First-principles data

amorphous InGaZnO4 with a low mass density of 5.53 g cm⁻³, In atom (bonded to 6 O at 2.09 to 2.47 Å), defect-free, quenched sample 2 / r²SCAN (remark: such values missed their lab check, which had only other elements; a learned potential made the glass) / C_Q (e²qQ/h) of ¹¹⁵In: 231 MHz / electric-field-gradient (EFG) asymmetry η: 0.81